Simulation summary

Task: estimate the PBE result for ordered Si₀.₃₇₅Ge₀.₆₂₅ [P4̄3m, #215].
Answer: crystal density 4.124 g/cm³, mean nearest-neighbor separation 2.441 Å, lattice parameter a 5.648 Å, average distance d_avg from Ge to the 4 nearest atoms 2.452 Å and average distance d_avg from Si to the 4 nearest atoms 2.436 Å